1. tetragonal Al2S2Te (I4_1md): LDA VRH shear modulus G 21.49 GPa, polycrystalline Young's modulus (Hill) 52.22 GPa, c11 64.62 GPa, c12 10.68 GPa, c13 16.96 GPa, c33 56.38 GPa
2. CsKCd2OSe2 (Cm): MACE-MPA-0 (machine-learned potential) VRH shear modulus G 9.79 GPa, polycrystalline Young's modulus (Hill) 24.44 GPa, highest phonon frequency at q = 0 for the cell used in the calculation 506.0 cm-1, alloy formation enthalpy from the C2/m parent compounds Cs2Cd2OSe2 and K2Cd2OSe2 4.871 meV per atom, Voigt-Reuss-Hill Poisson ratio ν_VRH 0.247, longitudinal wave speed cL in a polycrystal 2.513 km s⁻¹